Computed values

## B4Ni2Ta (No. 71)
DFT (PBEsol) results
DOS near EF (about ±0.2 eV): 0.390 states/eV per atom

## Co2Mg3Sc2 (No. 12), -2.4% uniaxial strain along [001]
DFT (r2SCAN) results
DOS near EF (about ±0.2 eV): 0.574 states/eV per atom
strain energy Es: 1.855 meV atom⁻¹
axial stress under uniaxial loading (tensile positive): -1.354 GPa

## GeRu3Si2Ta3 (No. 189)
r²SCAN+SOC results
DOS near EF (about ±0.2 eV): 0.577 states/eV per atom

## CNNbZr (No. 51), +1% biaxial strain in the (001) plane
TM results
DOS near EF (about ±0.2 eV): 0.255 states/eV per atom
strain energy Es: 4.362 meV atom⁻¹
avg. in-plane stress (+ = tension): 6.014 GPa

## Ga2Ir3Nb (No. 123), at 5 GPa
hybrid DFT (HSE06) results
DOS near EF (about ±0.2 eV): 0.219 states/eV per atom
second-order elastic constant C13: 216.5 GPa
second-order elastic constant C33: 435.5 GPa
second-order elastic constant C44: 145.0 GPa

## Sb2Te3 (antimony(III) telluride) (No. 109)
DFT-LDA results
DOS near EF (about ±0.2 eV): 0.203 states/eV per atom

## C2Ga2TiZr3 (No. 156), on the lattice of Zr3TiC2Sn2
DFT (r2SCAN) results
DOS near EF (about ±0.2 eV): 0.319 states/eV per atom
isotropic shear modulus μ (Hill approximation): 82.92 GPa
polycrystalline Young's modulus (Hill): 195.0 GPa
second-order elastic constant C11: 241.1 GPa
second-order elastic constant C12: 46.49 GPa
second-order elastic constant C13: 37.88 GPa

## FeIr2Rh (No. 119)
DFT-LDA results
DOS near EF (about ±0.2 eV): 1.147 states/eV per atom
average Fermi velocity: 3.883 10⁵ m/s
spin polarization ratio near the Fermi energy: -6.57 %
max. atomic spin moment ms: 1.962 μB
magnetocrystalline anisotropy per atom (positive favours an easy axis over an easy plane): -1.517 meV atom⁻¹
Ku: -18.86 MJ/m³

## W3Sn (Pm-3n)
DFT (PBEsol) results
DOS near EF (about ±0.2 eV): 0.534 states/eV per atom
isotropic shear modulus μ (Hill approximation): 118.1 GPa
polycrystalline Young's modulus (Hill): 307.9 GPa
second-order elastic constant C11: 484.6 GPa
second-order elastic constant C12: 150.2 GPa
second-order elastic constant C44: 93.25 GPa

## B2Co3V (No. 191)
OFR2 results
DOS near EF (about ±0.2 eV): 0.755 states/eV per atom

## AuBa2CoN (No. 123), +0.5% biaxial strain in the (001) plane
MGGAC results
DOS near EF (about ±0.2 eV): 0.454 states/eV per atom

## Ag3Cd3Mg2 (No. 187), +0.8% uniaxial strain along [1-100]
DFT-LDA results
DOS near EF (about ±0.2 eV): 0.303 states/eV per atom

## CTe2 (carbon ditelluride) (No. 64), at 6 GPa
rVV10 results
DOS near EF (about ±0.2 eV): 0.224 states/eV per atom

## ScBi2AlGaN5 (Cm), on the lattice of ScIn2AlGaN5
SOGGA results
DOS near EF (about ±0.2 eV): 0.141 states/eV per atom

## GaPd6W (No. 123), -2% biaxial strain in the (100) plane
TM results
DOS near EF (about ±0.2 eV): 0.692 states/eV per atom

## Co5Mn3Ni2 (No. 156)
DFT (PBEsol) results
remark: doubtful
DOS near EF (about ±0.2 eV): 1.330 states/eV per atom
max. atomic spin moment ms: 1.599 μB

## GeMo2Ru2Si3 (No. 99), on the lattice of Co2Mo2Si3Ge
r²SCAN+rVV10 results
remark: doubtful
DOS near EF (about ±0.2 eV): 0.556 states/eV per atom

## Cu6GeIn (No. 123)
HISS results
DOS near EF (about ±0.2 eV): 0.189 states/eV per atom

## Ag2STe2 (No. 12), +3% uniaxial strain along [010], other dimensions held
DFT (r2SCAN) results
DOS near EF (about ±0.2 eV): 0.459 states/eV per atom
strain energy Es: 4.409 meV atom⁻¹
axial stress under uniaxial loading (tensile positive): 1.708 GPa

## CaHgSr4 (No. 123)
r²SCAN+D3(BJ) results
DOS near EF (about ±0.2 eV): 1.145 states/eV per atom

## CrB-type VB (Cmcm)
DFT (r2SCAN) results
DOS near EF (about ±0.2 eV): 0.286 states/eV per atom
average Fermi velocity: 4.194 10⁵ m/s

## CrMnRh4Al2 (P4/mmm)
DFT (r2SCAN) results
DOS near EF (about ±0.2 eV): 0.417 states/eV per atom
spin polarization ratio near the Fermi energy: 75.96 %
isotropic shear modulus μ (Hill approximation): 104.4 GPa
polycrystalline Young's modulus (Hill): 267.5 GPa
second-order elastic constant C11: 355.3 GPa
second-order elastic constant C12: 98.22 GPa

## IrNbSi (No. 74)
DFT (PBEsol) results
DOS near EF (about ±0.2 eV): 0.515 states/eV per atom

## SnO2 (tin dioxide) (No. 225), on the lattice of PbO2
rev-vdW-DF2 results
DOS near EF (about ±0.2 eV): 0.366 states/eV per atom
average Fermi velocity: 1.631 10⁵ m/s

## GaIn3N3Sb (No. 156), +1% uniaxial strain along [0001]
N12 results
DOS near EF (about ±0.2 eV): 0.205 states/eV per atom

## FeNi4Pd4 (No. 139), -1.5% biaxial strain in the (110) plane
DFT (r2SCAN) results
DOS near EF (about ±0.2 eV): 0.814 states/eV per atom
spin polarization ratio near the Fermi energy: -68.33 %
max. atomic spin moment ms: 3.380 μB
strain energy Es: 4.557 meV atom⁻¹
avg. in-plane stress (+ = tension): -3.731 GPa

## Al5PdY (No. 123), +1% uniaxial strain along [100]
hybrid DFT (HSE06) results
DOS near EF (about ±0.2 eV): 0.272 states/eV per atom
strain energy Es: 1.161 meV atom⁻¹
axial stress under uniaxial loading (tensile positive): 1.880 GPa

## Al3Cu3Ir2 (No. 156), +1.5% biaxial strain in the (0001) plane, other dimensions held
DFT (PBEsol) results
DOS near EF (about ±0.2 eV): 0.321 states/eV per atom
strain energy Es: 6.719 meV atom⁻¹

## Ag5Sc (No. 12), +2% biaxial strain in the (010) plane
DFT (PBEsol) results
DOS near EF (about ±0.2 eV): 0.470 states/eV per atom
avg. in-plane stress (+ = tension): 1.006 GPa

## PdY3 (No. 63), at 6 GPa
SG4 results
DOS near EF (about ±0.2 eV): 1.101 states/eV per atom

## L12 Pt3Sn (Pm-3m)
hybrid DFT (HSE06) results
DOS near EF (about ±0.2 eV): 0.184 states/eV per atom
average Fermi velocity: 5.009 10⁵ m/s

## AuCuNiSr (No. 6), +1% biaxial strain in the (100) plane
HLE17 results
DOS near EF (about ±0.2 eV): 0.420 states/eV per atom